DFT (r2SCAN) predicts that a neutral Cu vacancy in LaCuAl3 (I4mm) (Cu-rich) has a formation energy without structural relaxation of 1.78 eV and a net moment change of 0.0 μB.

DFT (r2SCAN) gives a neutral silicon vacancy defect (VSi) in cubic SiP₂ (Si-rich) (remark: ends as P on Si's site beside a vacancy of P) a formation energy without structural relaxation of 3.31 eV.

DFT (r2SCAN) gives a neutral tantalum vacancy defect (VTa) in Ta₅Ge₃ (I4/mcm) (Wyck. 4b, frac. coords. 0 0.5 0.25, Ta-rich environment) a formation energy without structural relaxation of 2.74 eV and a net moment change of 0.0 μB.

DFT (r2SCAN) predicts that a neutral selenium vacancy defect (VSe) in Bi₂O₂Se (I4/mmm) (Se-rich) has a formation energy without structural relaxation of 2.27 eV and a net moment change of 0.0 μB.

DFT (r2SCAN) gives a neutral Al vacancy in L12 Cu3Al (Pm-3m) (Al-rich) a formation energy without structural relaxation of 1.83 eV and a net moment change of 0.0 μB.

DFT (r2SCAN) gives a neutral N vacancy in Zr3CN2 (Immm) (N-rich) a formation energy without structural relaxation of 3.89 eV and a net moment change of 0.0 μB.

DFT (r2SCAN) gives a neutral sulfur vacancy defect (VS) in ScHf₃C₂S₂ (P3m1) (under S-rich growth conditions, 1a site at x = 0, y = 0, z = 0.65) a formation energy without structural relaxation of 4.52 eV and a net moment change of 0.0 μB.

DFT (r2SCAN) predicts that a neutral gadolinium vacancy defect (VGd) in δ-Gd₂Si₂O₇ (Pnma) (Gd-rich) has a formation energy without structural relaxation of 17.01 eV and a net moment change of 4 μB.

r2SCAN+rVV10 gives a neutral silver vacancy defect (VAg) in Sr₂LaAgSe₄ (P2/m) (Ag-rich) a formation energy without structural relaxation of 1.06 eV.

r2SCAN+rVV10 gives a neutral sulfur vacancy defect (VS) in K₃BS₃ (P2₁/c) (Wyckoff position 4e at (0.35, 0.19, 0.9), S-rich limit) a formation energy without structural relaxation of 4.36 eV and a net moment change of 0.0 μB.

DFT (r2SCAN) gives a neutral strontium vacancy defect (VSr) in SrCu₂O₂ (I4₁/amd) (Sr-rich) a formation energy without structural relaxation of 6.76 eV and a net moment change of 1.9 μB.

r2SCAN+rVV10 predicts that a neutral sulfur vacancy defect (VS) in 3R-NbS₂ (under S-rich growth conditions, 3a site at x = 0, y = 0, z = 0.42) has a formation energy without structural relaxation of 3.27 eV and a net moment change of 1.9 μB.

DFT (r2SCAN) predicts that a neutral Pd vacancy in PmTh2Pd (Cmcm) (Pd-rich) has a formation energy without structural relaxation of 2.40 eV and a change in the non-4f part of the net moment of 0.0 μB.

DFT (r2SCAN) gives a neutral lanthanum vacancy defect (VLa) in LaNi₂In (Pmma) (La-rich) a formation energy without structural relaxation of 3.55 eV and a net moment change of 0.0 μB.

DFT (r2SCAN) predicts that a neutral O vacancy in BaZnOS (Cmcm) (O-rich) has a formation energy without structural relaxation of 5.17 eV and a net moment change of 0.0 μB.

DFT (r2SCAN) predicts that a neutral calcium vacancy defect (VCa) in Ca₃Ru₂O₇ (Cmc2₁) (Wyck. 8b, frac. coords. 0.19 0.24 0.12, Ca-rich environment) has a formation energy without structural relaxation of 6.93 eV and a net moment change of 2 μB.